DFT results

When ordered Cd0.5Zn0.5Se0.5Te0.5 (R3m) (using the HgZnSeTe cell parameters) is calculated with r²SCAN (remark: without LO-TO splitting), the highest-frequency Γ mode without LO–TO splitting is 180 cm⁻¹. We ran r²SCAN on In2O6SnZn (R3) (-2.4% [0001] uniaxial strain) (remark: without LO-TO splitting) and found that its highest-frequency Γ mode without LO–TO splitting is 642 cm⁻¹. When HgZnSe2 (Pmc21) is calculated with r²SCAN (remark: without LO-TO splitting), the highest-frequency Γ mode without LO–TO splitting is 215 cm⁻¹. When ordered CsK1.5Na0.5H2F (C2) is calculated with r²SCAN (remark: without LO-TO splitting), the highest-frequency Γ mode without LO–TO splitting is 894 cm⁻¹. When rock-salt SeSn (-4.5% axial strain along [111] at fixed cross-section) is calculated with LDA (remark: without LO-TO splitting), the highest-frequency Γ mode without LO–TO splitting is 83 cm⁻¹. When stannite Ag2GeS4Zn is calculated with HSE06 (remark: without LO-TO splitting), the highest-frequency Γ mode without LO–TO splitting is 383 cm⁻¹. When CaNNbO2 (P4mm) is calculated with PBEsol (remark: without LO-TO splitting), the highest-frequency Γ mode without LO–TO splitting is 834 cm⁻¹. When palmierite-type O8Sr3V2 (under biaxial strain of -1.2% in the (0001) plane) is calculated with r²SCAN (remark: without LO-TO splitting), the highest-frequency Γ mode without LO–TO splitting is 898 cm⁻¹. We ran GFN1-xTB (tight binding) on Al3In3NP5 (P3m1) (pressurized to 1.5 GPa) (remark: without LO-TO splitting) and found that its highest-frequency Γ mode without LO–TO splitting is 445 cm⁻¹. When AgAl2Ru2Ti (Cmmm) is calculated with HSE06 (remark: without LO-TO splitting), the highest-frequency Γ mode without LO–TO splitting is 339 cm⁻¹. We ran PBEsol on BMg3N3 (P63/m) (remark: without LO-TO splitting) and found that its highest-frequency Γ mode without LO–TO splitting is 1010 cm⁻¹. When AsCu3Se4 (P-43m) (pressurized to 1 GPa) is calculated with LDA (remark: without LO-TO splitting), the highest-frequency Γ mode without LO–TO splitting is 236 cm⁻¹.